harmonic transition-state theory on optB88-vdW//rev-vdW-DF2 predicts that the bond scission HCHO(a) → CH2(a) + O(a) on Mo(110) with an ethylbenzene adlayer of 1.7 molecules/nm² (1.75 nm² cell, PhEt: ethylbenzene) (remark: the same calculation in rev-vdW-DF2 missed its lab check on clean surfaces' barriers; the search may have missed a lower arrangement of the layer; any barrier to entering the layer is left out) has a log10 of the probability of reaction per impinging gas molecule at 300 °C, provided the layer does not block it of 0.0. harmonic transition-state theory on r2SCAN+rVV10//rev-vdW-DF2 predicts that the reaction Rh(acac)(cod)* → Rh(CH3C(O)CHC(CH2)O)(cod)* + H* on Rh(211) precovered with 11.2 H per nm² (1.78 nm² cell, acac: acetylacetonate, cod: 1,5-cyclooctadiene) (remark: the same calculation in rev-vdW-DF2 missed its lab check on clean surfaces' barriers; any barrier to entering the layer is left out; the slab's lower magnetic state isn't used; may be too fast, as any rise to the separated fragments isn't counted) has a log10 of the probability of reaction per impinging gas molecule at 300 °C, provided the layer does not block it of 0.0. harmonic transition-state theory on rev-vdW-DF2 predicts that the reaction Al(CH3CH(CH2)CH3)3* → Al(CH3CH(CH2)CH3)2* + CH3CH(CH2)CH3* on Al/Ni-terminated NiAl(110) precovered with 1.8 CH3CH(CH2)CH3 per nm² (1.64 nm² cell) (remark: this method missed its lab check on clean surfaces' barriers; may be too fast, as any rise to the separated fragments isn't counted) has a log10 of the probability of reaction per impinging gas molecule at 300 °C, provided the layer does not block it of 0.0. harmonic transition-state theory on RPBE//rev-vdW-DF2 gives the surface reaction CH3OH(ads) → CH3O(ads) + H(ads) on Cp-covered Ru(0001) (1.3 Cp nm⁻²) (1.59 nm² cell) (remark: any barrier to entering the layer is left out) a log10 of the probability of reaction per impinging gas molecule at 300 °C, provided the layer does not block it of -8.2. harmonic transition-state theory on RPBE//rev-vdW-DF2 predicts that SiCl2F2* → SiCl2F* + F* on Ru/Si-terminated CsCl-type RuSi(110) with 12.3 F/nm² preadsorbed (0.97 nm² cell) (remark: the layer has a lower arrangement that the search missed; the surface itself rearranges; counts from the reactant's rearranged layer; may include a further rebuilding of the surface; only an estimate, as no saddle converged) has a log10 of the probability of reaction per impinging gas molecule at 300 °C, provided the layer does not block it of -37.6. harmonic transition-state theory on rev-vdW-DF2 predicts that the reaction Co(EtCp)2* → Co(cyclo[C(CHCH3)CHCHCHCH])(EtCp)* + H* on Si-terminated CoSi2(111) precovered with 4.0 CH3 per nm² (1.49 nm² cell) (remark: this method missed its lab check on clean surfaces' barriers; any barrier to entering the layer is left out; may be too fast, as any rise to the separated fragments isn't counted) has a log10 of the probability of reaction per impinging gas molecule at 300 °C, provided the layer does not block it of -4.0. harmonic transition-state theory on optB88-vdW//rev-vdW-DF2 gives the dissociation of adsorbed (CH3)2NNH2 to adsorbed N(CH3)2 and NH2 on the Ir(111) surface with PF3 preadsorbed at a coverage of 2.9 nm⁻² (1.03 nm² cell) (remark: the same calculation in rev-vdW-DF2 missed its lab check on clean surfaces' barriers; any barrier to entering the layer is left out; may be too fast, as any rise to the separated fragments isn't counted) a log10 of the probability of reaction per impinging gas molecule at 300 °C, provided the layer does not block it of 0.0. harmonic transition-state theory on rev-vdW-DF2 predicts that the Ti(CH3)Cl3* → TiCl3* + CH3* step on Si-terminated C54 TiSi2(111) at a N(CH3)2 pre-coverage of 3.7 nm⁻² (1.36 nm² cell) (remark: this method missed its lab check on clean surfaces' barriers; the barrier may be far too high, as the path may not begin at the reactant's lowest pose; any barrier to entering the layer is left out; may be too fast, as any rise to the separated fragments isn't counted) has a log10 of the probability of reaction per impinging gas molecule at 300 °C, provided the layer does not block it of -6.7. harmonic transition-state theory on rev-vdW-DF2 predicts that decomposition of SiH3N(CH3)2* to N(CH3)2* + SiH3* on t-MoSi2(112) with Si termination and a precoverage of 1.8 C6H6/nm² (1.65 nm² cell) (remark: this method missed its lab check on clean surfaces' barriers; the barrier may be too high, as the path starts above the reactants' lowest state; the surface itself rearranges; any barrier to entering the layer is left out; may be too fast, as any rise to the separated fragments isn't counted) has a log10 of the probability of reaction per impinging gas molecule at 300 °C, provided the layer does not block it of -8.0. harmonic transition-state theory on optB88-vdW//rev-vdW-DF2 predicts that Si2Cl6* → SiCl2SiCl3* + Cl* on Br-precovered, Si-terminated NbSi2(10-12) (5.2 Br/nm²) (1.53 nm² cell) (remark: the same calculation in rev-vdW-DF2 missed its lab check on clean surfaces' barriers; DFT didn't follow the whole path; may be too fast, as any rise to the separated fragments isn't counted) has a log10 of the probability of reaction per impinging gas molecule at 300 °C, provided the layer does not block it of -7.3. harmonic transition-state theory on RPBE//rev-vdW-DF2 predicts that the WSi2(112) surface reaction SiH2I2* → SiH2I* + I* (tetragonal structure, Si-terminated slab, 14.5 at./nm² of preadsorbed Si) (1.24 nm² cell) (remark: the barrier may be far too high, as the path may not begin at the reactant's lowest pose; the search may have missed a lower arrangement of the layer) has a log10 of the reactive uptake coefficient per gas-surface collision at T = 300 °C of -8.2. harmonic transition-state theory on RPBE//rev-vdW-DF2 gives CH3CH(CH2)CH3 ligand loss, Al(CH3CH(CH2)CH3)3* → Al(CH3CH(CH2)CH3)2* + CH3CH(CH2)CH3*, on the Al-terminated RuAl(100) surface carrying 3.7 preadsorbed Cl atoms per nm² (1.61 nm² cell) (remark: may be too fast, as any rise to the separated fragments isn't counted) a log10 of the probability of reaction per impinging gas molecule at 300 °C, provided the layer does not block it of -19.3.